Calculated properties

YSc$_2$P$_3$ (space group I4/mmm, No. 139) by DFT-PBEsol → bulk elastic modulus 98 GPa